According to r2SCAN, Au₆SiBi₂ (space group Fm3̄m) has an average QTAIM charge of Au of -0.45 e, an average QTAIM charge of Si of 1.19 e and an average QTAIM charge of Bi of 0.76 e.

At the r²SCAN+rVV10 level, Te2SO7 (space group Pmn21) shows an average QTAIM charge of Te of 2.54 e, an average QTAIM charge of S of 4.06 e and an average QTAIM charge of O of -1.31 e.

According to r²SCAN+rVV10, SnSO4 (space group P-1) has an average QTAIM charge of Sn of 1.60 e, an average QTAIM charge of S of 4.07 e and an average QTAIM charge of O of -1.42 e.

According to r2SCAN, LaRhF₆ (space group R3̄) has an average QTAIM charge of La of 2.41 e, an average QTAIM charge of Rh of 1.71 e and an average QTAIM charge of F of -0.69 e.

At the r2SCAN level, TmAu₂ (space group I4/mmm) shows an average QTAIM charge of Tm of 1.75 e and an average QTAIM charge of Au of -0.87 e.

At the r2SCAN level, Ca₄ScAg₅ (space group P4/mmm) shows an average QTAIM charge of Ca of 1.33 e, an average QTAIM charge of Sc of 1.53 e and an average QTAIM charge of Ag of -1.37 e.

At the r2SCAN level, Zr₂CoZn (space group P4/mmm) shows an average QTAIM charge of Zr of 1.19 e, an average QTAIM charge of Co of -1.29 e and an average QTAIM charge of Zn of -1.10 e.

At the r2SCAN level, Cu6TeSe2 (space group C2/c) shows an average QTAIM charge of Cu of 0.27 e, an average QTAIM charge of Te of -0.33 e and an average QTAIM charge of Se of -0.64 e.

According to r2SCAN, VIrGa (space group P6̄2m) has an average QTAIM charge of V of 1.15 e, an average QTAIM charge of Ir of -1.42 e and an average QTAIM charge of Ga of 0.27 e.

At the r2SCAN level, TiRuOsSi (space group F4̄3m) shows an average QTAIM charge of Ti of 1.49 e, an average QTAIM charge of Ru of -0.72 e, an average QTAIM charge of Os of -1.28 e and an average QTAIM charge of Si of 0.51 e.

At the r2SCAN level, Ni2Rh3Cu (space group C2/c) shows an average QTAIM charge of Ni of 0.17 e, an average QTAIM charge of Rh of -0.16 e and an average QTAIM charge of Cu of 0.14 e.

According to r²SCAN+U+rVV10, RbTlVCl₄ (space group I4mm) has an average QTAIM charge of Rb of 0.87 e, an average QTAIM charge of Tl of 0.78 e, an average QTAIM charge of V of 1.45 e and an average QTAIM charge of Cl of -0.77 e.